{"formula": "Ti₃GaC", "sg": "Cmmm, no. 65", "xc": "r2SCAN", "a [Å]": 5.798, "lattice parameter b [Å]": 12.08, "cell length c [Å]": 4.098}
{"formula": "Rh₅Pd (101)", "sg": "P4/mmm, no. 123", "case": "slab thickness = 10.4 Å", "xc": "r2SCAN+SOC", "density of states within about 0.2 eV of the Fermi energy [states/eV per atom]": 1.500}
{"formula": "LaPtSbO₆", "sg": "P312, no. 149", "case": "neutral interstitial Sb, 54-atom supercell", "xc": "HSE06", "computed largest energy gap near the Fermi level [eV]": 1.772, "computed energy gap between occupied and unoccupied states [eV]": 1.345, "cell spin magnetic moment [Bohr magnetons]": 1, "highest spin magnetic moment among all atomic sites [Bohr magnetons]": 0.248}
{"formula": "Ta2Si", "sg": "I4/mcm", "case": "V substituting for Si, 1 in 8", "xc": "BEEF-vdW", "substitutional energy [eV]": 2.1}
{"formula": "Ta₂Ru₃", "sg": "I4/mmm, no. 139", "xc": "vdW-DF-cx", "density of states within about 0.4 eV of the Fermi energy [states/eV per atom]": 0.696}
{"formula": "Y₃PdZn₃Si₂", "sg": "P-62m, no. 189", "xc": "r2SCAN+SOC", "computed bandgap [eV]": 0.0}
{"formula": "La2AuP2O", "sg": "C2/m", "case": "(110) surface, 8.0 Å film", "xc": "vdW-DF-C09", "EA [eV]": 2.5}
{"formula": "defect pyrochlore potassium niobium oxide", "case": "substitutional Hf on the Nb site, 1 out of 8", "xc": "r2SCAN", "a [Å]": 10.63, "average distance from the dopant site to its 6 nearest neighbors [Å]": 2.074, "ΔV/V (per-atom volumes) [%]": 1.280}